{"compound": "3C-SiC", "space_group": "F-43m", "system": "Ba on Si's site, charge +2, 4 unpaired electrons, no free-carrier scattering, 1e20 defects/cm³", "method": "PBEsol (partly with r2SCAN force constants) + T-matrix and Boltzmann transport", "remark": "the same calculation in r2SCAN missed its lab check on dopants that give free carriers; the defect's scattering is probably a little low; leaves out scattering by the defect's spin or reorientation; may not be converged in the phonon mesh", "lattice thermal conductivity at 300 K with a boundary scattering length of 20 nm [W m-1 K-1]": 28.0, "lattice thermal conductivity at 300 K with a boundary scattering length of 100 nm [W m-1 K-1]": 59.2, "lattice thermal conductivity at 300 K with a boundary scattering length of 1000 nm [W m-1 K-1]": 91.8}